Simulation summary

MoO2Cl2(a) → MoOCl2(a) + O(a) on the Mo(110) facet
functional: r²SCAN+rVV10//rev-vdW-DF2
remark: this method puts whole depositions too far uphill
reaction energy (each species adsorbed separately): -0.31 eV

the reaction Rh(acac)(cod)* + O* → Rh(CH3C(O)CHC(CH2)O)(cod)* + OH* on Rh(111), acac: acetylacetonate, cod: 1,5-cyclooctadiene
functional: optB88-vdW//rev-vdW-DF2
remark: this method puts whole depositions too far uphill
reaction energy (each species adsorbed separately): 0.03 eV

reaction H2* + Cl* → HCl* + H* on Si-terminated hexagonal MoSi2(10-11)
functional: RPBE//rev-vdW-DF2
remark: not checked against measurements
reaction energy (each species adsorbed separately): 0.53 eV

surface reaction AlClI2_ads → AlClI_ads + I_ads on Al3Sc(111), Al/Sc termination
functional: optB88-vdW//rev-vdW-DF2
remark: this method puts whole depositions too far uphill
reaction energy (each species adsorbed separately): -0.10 eV